DFT results

Task: estimate the r2SCAN+rVV10 result for Cu3VS3 (P6_3/mmc, no. 194).
Answer: volume 16.6 Å³ per atom

Task: estimate the r2SCAN+rVV10 result for Y2NbS5 (P1, no. 1).
Answer: volume 19.8 Å³ per atom

Q: What does r2SCAN+rVV10 give for Ag2ZnSb (P4/nmm, no. 129)?
A: The volume is 18.5 Å³ per atom.

Task: estimate the r2SCAN result for MoFeC (Pna2_1, no. 33).
Answer: volume 11.3 Å³ per atom

Task: estimate the r2SCAN result for YGaO2 (R-3m, no. 166).
Answer: volume 15.6 Å³ per atom

Task: estimate the r2SCAN result for Fe2CoPd (Fm-3m, no. 225).
Answer: volume 12.8 Å³ per atom

Task: estimate the r2SCAN+rVV10 result for SnSF2 (P-6m2, no. 187).
Answer: volume 19.6 Å³ per atom

Task: estimate the r2SCAN+rVV10 result for GeSi2Te5 (P21/c).
Answer: volume 32.0 Å³ per atom

Task: estimate the r2SCAN result for ScTi3N5 (P-1, no. 2).
Answer: volume 11.0 Å³ per atom

Task: estimate the r2SCAN+rVV10 result for Zn2AlO2(AsO4) (Pbcm, no. 57).
Answer: volume 10.4 Å³ per atom

Q: What does r2SCAN give for CuPt2ScO6 (Cm, no. 8)?
A: The volume is 11.2 Å³ per atom.

Q: What does r2SCAN+rVV10 give for Cu2HgSn2O4 (Pm)?
A: The volume is 13.4 Å³ per atom.

Q: What does r2SCAN+rVV10 give for BiAl3Te6 (P622, no. 177)?
A: The volume is 43.7 Å³ per atom.

Task: estimate the r2SCAN result for Mg2Rh2O5 (Cmcm).
Answer: volume 9.9 Å³ per atom

Task: estimate the r2SCAN+rVV10 result for IrSb2O5 (P2_1/c, no. 14).
Answer: volume 12.2 Å³ per atom

Q: What does r2SCAN+U give for Mg3Co9Si16O39(CN)F9 (P1, no. 1)?
A: The volume is 15.1 Å³ per atom.

Task: estimate the r2SCAN+U result for BaMgVF6 (Pbcn, no. 60).
Answer: volume 13.5 Å³ per atom

Task: estimate the r2SCAN result for PbMg2O4 (Imma, no. 74).
Answer: volume 12.0 Å³ per atom

Task: estimate the r2SCAN+U result for GaVO3 (C2/c, no. 15).
Answer: volume 10.8 Å³ per atom

Q: What does r2SCAN give for Ga2SiO3 (P1, no. 1)?
A: The volume is 14.6 Å³ per atom.

Task: estimate the r2SCAN+U result for ZrV2O6 (I4/mmm, no. 139).
Answer: volume 13.0 Å³ per atom

Task: estimate the r2SCAN result for MnPo (P4/nmm, no. 129).
Answer: volume 32.6 Å³ per atom

Q: What does r2SCAN give for BaCdPF (P63mc)?
A: The volume is 24.3 Å³ per atom.

Q: What does r2SCAN+rVV10 give for ZrSiSe4 (I41/acd)?
A: The volume is 24.4 Å³ per atom.